- dysprosium aluminate in P6₃/mmc, hexagonal: r2SCAN D_calc 6.72 g/cc, energy relative to competing phases 124 meV per atom [observed: DyAlO3 (perovskite, Pnma): density 7.702 g/cm³ (from unit-cell volume)]
- Ba1 Hg1 In2 P2 in R-3m, rhombohedral: r2SCAN D_calc 5.77 g/cc, energy of cohesion 2.92 eV/atom